{"compound": "the reaction Mo(CH2CHCH2)4* → Mo(CH2CHCH2)3(CH2CHCH)* + H* on Mo(110) precovered with 9.1 NH per nm²", "system": "1.75 nm² cell", "method": "harmonic transition-state theory on rev-vdW-DF2", "remark": "this method missed its lab check on clean surfaces' barriers; the layer rearranges into a higher form than its reference, and a lower one may exist; the layer has a lower arrangement that the search missed; a lower path may have been missed; may be too fast, as any rise to the separated fragments isn't counted", "log10 of the forward rate coefficient in s⁻¹ at 200 °C": 5.1, "log10 of the forward rate coefficient in s⁻¹ at 300 °C": 6.6, "log10 of the forward rate coefficient in s⁻¹ at 400 °C": 7.6}
{"compound": "m-O₂Zr", "system": "vacancy-scandium pair (V_O–Sc_Zr), +1 charge state, on the oxygen site with 3 zirconium neighbors between 2.05 and 2.16 Å", "method": "r2SCAN", "QTAIM charge of a single O atom 4.2 Å away from the defect centre [e]": -1.36, "QTAIM charge of a single Zr atom 4.4 Å away from the defect centre [e]": 2.66, "QTAIM charge of a single O atom 4.6 Å away from the defect centre [e]": -1.34, "QTAIM charge of a single O atom 5.2 Å away from the defect centre [e]": -1.34, "QTAIM charge of a single Zr atom 5.3 Å away from the defect centre [e]": 2.66}
{"compound": "clean Ir(111)", "system": "surface Ir atom (bonded to 9 Ir, and to Ru of the adsorbate; level with the adsorbate-free surface's top heavy atom; one of 3 alike) beside intact adsorbed RuCp2, adsorbate coverage of 0.98 per nm²", "method": "r2SCAN+rVV10", "remark": "partly dissociated, with a bond stretched by over 18%; at best metastable, as a reacted form is lower", "min. Ir-Ir bond distance [angstrom]": 2.66, "Ir-Ir bond length (max) [angstrom]": 2.81, "Ir–Ru bond length to the adsorbate [angstrom]": 2.55}
{"compound": "cubic CeO₂", "system": "substitutional scandium impurity at the cerium site (Sc_Ce), charge -1, atom: O with 1 Sc at 2.33 Å and 3 Ce at 2.33 Å, 2.3 Å from the defect", "method": "HSE06 ΔSCF on r2SCAN geometries", "remark": "such values missed their lab check", "O 1s core-level binding energy shift from the defect-free crystal [eV]": -0.34}
{"compound": "amorphous In-Ga-Zn oxide (In:Ga:Zn = 4:1:1)", "system": "In atom (neighbours O at 2.04, 2.09, 2.15 and 2.16 Å; H at 1.86 Å; nearest metal Ga at 3.15 Å; 1.86 Å from the defect) at interstitial H (charge -1; as H on metal; nearest metals In at 1.9 Å, In at 2.0 Å, In at 2.7 Å, In at 2.9 Å and In at 3.5 Å)", "method": "r2SCAN", "remark": "such values missed their lab check, which had only other elements; a learned potential made the glass; usually not the lowest form at this charge", "¹¹⁵In C_Q [MHz]": 242, "asymmetry parameter η of the electric field gradient tensor": 0.06}
{"compound": "GaN", "system": "fluorine-zinc pair (Fᵢ–Zn_Ga), charge -1, Cs symmetry, atom: the defect's F, with 1 Zn, 4 Ga and 6 N as neighbours", "method": "r2SCAN", "largest eigenvalue of the on-site force-constant matrix (all other atoms held fixed) [eV/Å²]": 14.3, "on-site force constant along the intermediate principal axis (all other atoms fixed) [eV/Å²]": 8.35, "self-force constant along the softest principal axis with the rest of the lattice frozen [eV/Å²]": 7.28}
{"compound": "RhAl", "space_group": "Pm-3m", "system": "Os migration by the vacancy mechanism, starting from Os on Al's site and a vacancy of Al, whose lowest pair has Os moved to Rh's site, rich limits set by the pure elements or spontaneous vacancies, ignoring other compounds", "method": "RPBE on r2SCAN geometries", "remark": "the same calculation in r2SCAN missed its lab check; an upper bound; diffusion in real samples may be far faster", "diffusion activation energy at the equilibrium vacancy concentration under Rh-rich conditions [eV]": 1.72, "diffusion activation energy at the equilibrium vacancy concentration under Al-rich conditions [eV]": 3.31}
{"compound": "hydrogen-covered 2×1 silicon (001) surface", "system": "band of the Ge-B stretch of BH2 bonded to Ge and Si (mixed with the twist of BH2 bonded to Ge and Si; one mode per cell) at the reacting site after the step BH3(g) + H* → BH2* + H2(g) (at a surface Ge atom next to Si), 2.4 nm² supercell", "method": "PBEsol", "remark": "the product may have lower forms", "mean bond distance of the stretching bonds [angstrom]": 1.968}